## Zr2BSe [P63/mmc]
DFT-r2SCAN results
density: 6.43 g/cm³
atomization energy per atom: 6.27 eV per atom
total DOS at the Fermi energy: 0.42 per eV per atom

## Sr2(CN2)Cl2 [C2/m]
DFT-HSE06 results
theoretical Eg: 5.46 eV

## YbHfO3 [Pnma]
DFT-r2SCAN results
E_f: -3.61 eV per atom

## BeSb2 [I41/amd]
r²SCAN+rVV10 results
V/N: 25.8 Å³/atom

## InGaO3 [R3c]
DFT-r2SCAN results
conduction-band effective mass: 0.22 m₀

## Cs2BeTiO4 [Pnma]
DFT-HSE06 results
theoretical Eg: 5.72 eV

## NaMn2SbSe [P4mm]
DFT-r2SCAN results
electron density-of-states effective mass: 1.08 m₀
electron effective mass in the lightest direction: 0.83 m₀
effective electron mass mn* in the direction of largest mass: 2.31 m₀
energy of the next band above the CBM at the same k-point, relative to the CBM: 0.33 eV
hole DOS mass: 2.15 m₀
smallest principal effective mass of holes: 0.30 m₀

## CsLiCl2 [P4/nmm]
r²SCAN+rVV10 results
remark: without LO-TO splitting
highest phonon wavenumber at q = 0 (without LO–TO splitting): 387 cm-1